Computed values

1. K5TlF8 (I-4): r²SCAN hole effective mass in the ab plane 8.5 mₑ